Within GFN1-xTB (tight binding), NaCu2Ag3Cl6 [C2] is found to have a calculated band gap of 2.19 eV.
Within r²SCAN, ordered Ge$_{0.25}$Si$_{0.75}$C [P-4m2] (+1.5% uniaxial strain along [001]) is found to have a calculated band gap of 1.64 eV.
Within r²SCAN, the calcium magnesium nitride Ca$_2$MgN$_2$ [C2/m] (-0.5% biaxial strain in the (001) plane) is found to have a calculated band gap of 0.56 eV.
Within LDA, PbC$_2$N$_2$S$_2$ [P-1] is found to have a calculated band gap of 2.66 eV.
TaNb$_3$AsBi$_3$ [Pmm2] (+2.4% uniaxial strain along [010], other dimensions held) was studied in PBEsol, where its calculated band gap equals 0.00 eV.
BaGe3Si [I4mm] was studied in HSE06, where its calculated band gap equals 0.00 eV.
ScZrRh$_2$ intermetallic [P4/mmm] was studied in HSE06, where its calculated band gap equals 0.00 eV.
ZrTaN [P4/nmm] was studied in BEEF-vdW, where its calculated band gap equals 0.00 eV.